Computed values

formula & case & method & remark & molecular adsorption energy (negative if bound) [eV] \\
\hline
amorphous HfO2 film surface with an areal OH density of 6.7/nm² & (cyclopentadienyl)tris(dimethylamido)hafnium adsorbed on a full inhibitor layer of hexafluoroacetylacetone (enol) (bound by Hhfac + OH* → C5HO2F6* + H2O; 2.5 per nm²), 1.19 nm² cell & rev-vdW-DF2//r2SCAN+rVV10 & not checked against measurements; one patch of a glass that a learned potential made & -0.61 \\
pristine Mo(110) & MoO2Cl2 adsorbed on a full inhibitor layer of 1,2,4-triazole (bound by triazole → C2H3N3*; 2.6 per nm²), 1.54 nm² cell & rev-vdW-DF2//r2SCAN+rVV10 & not checked against measurements & -2.46 \\
clean amorphous Al2O3 & MoF6 adsorbed, 1.11 nm² cell & r2SCAN+rVV10 & one patch of a glass that a learned potential made; the adsorbed molecule has a nearly broken bond & -2.63 \\
β-Si3N4(0001) slab carrying 6.0 OH and 6.0 NH surface groups per nm² & pyridine adsorbed, 1.50 nm² cell & ωB97M-V//r2SCAN+rVV10 & not checked against measurements; the slab has a lower form & -0.76 \\
amorphous SiO2 film surface with an areal OH density of 4.1/nm² & SiH2I2 adsorbed, 1.45 nm² cell & ωB97M-V//r2SCAN+rVV10 & not checked against measurements; one patch of a glass that a learned potential made; the slab has a lower form & -0.75 \\
amorphous WO3 with 4.1 OH per nm² (a model of tungsten's native oxide) & tetrakis(dimethylamido)hafnium adsorbed, 1.46 nm² cell & rev-vdW-DF2//r2SCAN+rVV10 & not checked against measurements; one patch of a glass that a learned potential made & -1.63 \\
clean TiN (100) facet & bis(ethylbenzene)molybdenum adsorbed on a full inhibitor layer of aniline (bound by aniline → C6H6N* + ½ H2; 4.5 per nm²), 1.78 nm² cell & optB88-vdW//r2SCAN+rVV10 & not checked against measurements; a structure isn't fully relaxed & -0.91 \\
Cu2O(100) with a bridging OH density of 5.6 nm⁻², as a model of the native oxide on Cu & MoCl5 adsorbed on a full inhibitor layer of butylphosphonic acid (bound by BuPO3H2 + OH* → PC4H10O3* + H2O; 5.6 per nm²), less one molecule per cell,, 1.43 nm² cell & rev-vdW-DF2//r2SCAN+rVV10 & not checked against measurements; its electronic state is in doubt; the adsorbed precursor is ionized, so this holds only at about one per cell; the reference layer relaxed to a lower form & -0.94 \\
pristine Ru(0001) & H2 adsorbed on a full inhibitor layer of ethanol (bound by EtOH → C2H5O* + ½ H2; 5.7 per nm²), 1.57 nm² cell & optB88-vdW//r2SCAN+rVV10 & r2SCAN+rVV10 missed its lab check on layers' densities and losses; includes a rearrangement of the surface; the adsorbed molecule has a nearly broken bond & -0.02 \\
bare W(110) & MoOF4 adsorbed on a full inhibitor layer of acetic acid (bound by AcOH → C2H3O2* + ½ H2; 7.4 per nm²), less one molecule per cell,, 1.48 nm² cell & optB88-vdW//r2SCAN+rVV10 & not checked against measurements; the inhibitors move aside, over an unknown barrier & -1.24 \\
pristine Pt(111) & MoO2Cl2 adsorbed on a full inhibitor layer of (dimethylamino)trimethylsilane (bound by SiMe3(NMe2) → SiC5H14N* + ½ H2; 1.8 per nm²), less one molecule per cell,, 1.67 nm² cell & r2SCAN+rVV10 & not checked against measurements & -1.64 \\
amorphous TiO2 film surface with an areal OH density of 4.1/nm² & tricarbonyl(trimethylenemethane)ruthenium adsorbed on a full inhibitor layer of butylphosphonic acid (bound by BuPO3H2 + OH* → PC4H10O3* + H2O; 3.4 per nm²), 1.46 nm² cell & rev-vdW-DF2//r2SCAN+rVV10 & not checked against measurements; one patch of a glass that a learned potential made & -0.65 \\
pristine Cu(111) & trimethylaluminium adsorbed on a full inhibitor layer of acetic acid (bound by AcOH → C2H3O2* + ½ H2; 6.7 per nm²), less one molecule per cell,, 1.48 nm² cell & rev-vdW-DF2//r2SCAN+rVV10 & not checked against measurements; the inhibitors move aside, over an unknown barrier & -0.82 \\
bare Ge(100), with buckled dimers (p(2×2)) & GeCl4 adsorbed, 1.28 nm² cell & rev-vdW-DF2//r2SCAN+rVV10 & this method missed its lab check on desorption & -0.42 \\
bare Si0.5Ge0.5(100), with buckled dimers (p(2×2)) & PH3 adsorbed, 1.22 nm² cell & HSE06-D3(BJ)//r2SCAN+rVV10 & not checked against measurements; one random arrangement of the alloy & -1.38 \\
bare Co(0001) & bis(ethylcyclopentadienyl)ruthenium adsorbed on a full inhibitor layer of acetic acid (bound by AcOH → C2H3O2* + ½ H2; 6.8 per nm²), less one molecule per cell,, 1.47 nm² cell & r2SCAN+rVV10 & not checked against measurements & -0.38 \\